First-principles data

Crystal & Symmetry & Theory & Result \\
\hline
ordered In0.75Ga0.25Sb & P-43m & DFT-PBEsol & unit-cell parameter a 6.419 Å; crystal density 5.657 g/cc; mean NN distance 2.731 Å \\
Ti2CSn MAX phase & P63/mmc & DFT-PBEsol & bulk resistivity at room temperature 13.4 μΩ-cm \\